Sc2B (#164) by rVV10 => cell volume per atom 19 A^3/atom
Ca4CuZn (P4/mmm) by r2SCAN => cell volume per atom 29 A^3/atom